hexagonal Ag6As5Ca6P in P-6 by PBE (remark: doubtful: it includes the strain energy of another functional's geometry) -> CaAgP–CaAgAs mixing energy (P-62m endmembers as reference) 0.563 meV/atom
Ca3Ag3As2P in P-6 by WC (remark: doubtful: it includes the strain energy of another functional's geometry) -> CaAgP–CaAgAs mixing energy (P-62m endmembers as reference) 0.415 meV/atom